Within r²SCAN+rVV10, As3KSn3 (Pnma, #62) is found to have a magnetization M of 0.00 Bohr magnetons per atom.

BaI3Tl (Pnma, #62) was studied in r²SCAN+rVV10, where its magnetization M equals 0.00 Bohr magnetons per atom.

GeNbZn2 (I4/mmm, #139) was studied in r2SCAN, where its magnetization M equals 0.00 Bohr magnetons per atom.

Within PBEsol, IrSn (P213) is found to have a magnetization M of 0.00 Bohr magnetons per atom.

Within r2SCAN, Mg7H12F2 (Cm) is found to have a magnetization M of 0.00 Bohr magnetons per atom.

Within r2SCAN, O6PbTh2Y2 (I4/mmm, #139) is found to have a magnetization M of 0.00 Bohr magnetons per atom.

Within r²SCAN+D4, Mo2Se3S (P3m1) is found to have a magnetization M of 0.00 Bohr magnetons per atom.

Within r²SCAN+rVV10, Rb3Mg2Cl7 (I4/mmm) is found to have a magnetization M of 0.00 Bohr magnetons per atom.

Within r2SCAN, CoN3Sr3 (P63/m, #176) is found to have a magnetization M of 0.00 Bohr magnetons per atom.

H2Pd2Pt (Pbam, #55) was studied in PBEsol, where its magnetization M equals 0.00 Bohr magnetons per atom.

Cl2K4S3 (Pmn21, #31) was studied in r²SCAN+rVV10, where its magnetization M equals 0.00 Bohr magnetons per atom.

Within r2SCAN, AlYZn (P-3m1, #164) is found to have a magnetization M of 0.00 Bohr magnetons per atom.